Computed values

crystal, case, functional, remark, result
amorphous SiO2 surface with 1.4 free OH/nm², "etch step (*O)3Si(OH) + HF(g) + HF(g) → (*O)2SiF(OH) + *OH + HF(g) (HF breaking the Si-O back bond, with a second HF as the proton's relay), at the Si atom initially coordinated to four O atoms at 1.62, 1.63, 1.65 and 1.66 Å, breaking the 1.66 Å bond, 1.45 nm² supercell", rev-vdW-DF2//r2SCAN+rVV10, "r2SCAN+rVV10 missed its lab check on barriers; a higher saddle may lie on the way; one patch of a glass that a learned potential made; one site of one small amorphous model; the surface is metastable, as it has a lower form", "transition state energy ETS referenced to the free reactants -0.32 eV; Ea,rev (from adsorbed products) 1.89 eV"
clean (0001) facet of Ru, "reaction AlH3(NMe3) → AlH2(NMe3)* + H* (AlH3(NMe3) = trihydrido(trimethylamine)aluminium) at a full inhibitor layer of aniline (bound by aniline → C6H6N* + ½ H2; 1.9 per nm²), less one molecule per cell,, slab cell with a surface area of 1.57 nm²", optB88-vdW//r2SCAN+rVV10, not checked against measurements, "ΔETS (vs. separated reactants) -3.44 eV; activation energy from the adsorbed state 0.12 eV; increase in TS energy caused by the inhibitor, relative to the uninhibited surface, each at its best site 0.33 eV; reaction energy to the adsorbed products, relative to the separated reactants -3.49 eV"